amorphous phase of In-Ga-Zn-O with 1:1:2 cation stoichiometry, Ga atom (bonded to 4 O; 3.00 Å from the defect) at interstitial H (charge +1; as a hydroxyl; nearest metals Zn at 2.4 Å, In at 2.6 Å, In at 2.7 Å, Zn at 2.9 Å and Zn at 3.0 Å); LAK on r²SCAN geometries (remark: such values missed their lab check; a learned potential made the glass); ⁷¹Ga C_Q -16.1 MHz
amorphous phase of In-Ga-Zn-O with 2:1:3 cation stoichiometry, O atom (neighbours Zn at 1.94 Å (which has 4 O), Ga at 2.01 Å (5 O), Zn at 2.12 Å (4 O), In at 2.33 Å (6 O); 3.14 Å from the defect) at an O vacancy (charge +2; the missing O was bonded to 2 Ga and 2 Zn; nearest metals Ga at 1.9 Å, Zn at 2.4 Å, Ga at 2.4 Å, Zn at 2.5 Å and Zn at 3.6 Å); r²SCAN with a full core hole (remark: such values missed their lab check; a learned potential made the glass; includes a lasting rearrangement of the glass); O K-edge XAS onset shift vs. the same atom in the defect-free structure 0.09 eV; O K-edge absorption centroid shift relative to the same atom without the defect -0.22 eV